crystal & case & theory & remark & lowest helium ion kinetic energy that can impart the threshold recoil [eV] & lowest neon ion kinetic energy that can impart the threshold recoil [eV] & lowest argon ion kinetic energy that can impart the threshold recoil [eV] & lowest krypton ion kinetic energy that can impart the threshold recoil [eV] & lowest xenon ion kinetic energy that can impart the threshold recoil [eV] & electron energy Ee required to produce the threshold recoil in a head-on elastic collision [keV] \\
\hline
reconstructed, initially unterminated m-HfO2(001) with 2 Br substituting for each O (0.9 per nm²) & recoil ejection of Br from the surface, outermost Br atom with 1 Br-Hf bond to the surface, recoil along the outward surface normal, 1.06 nm² cell, 0 K & r²SCAN molecular dynamics & not checked against measurements; the fragment may still share charge with the slab where its flight was stopped; from the kinematics of one elastic head-on hit from behind, so not a sputtering threshold & 32.6 & 9.20 & 6.66 & 5.93 & 6.30 & 183 \\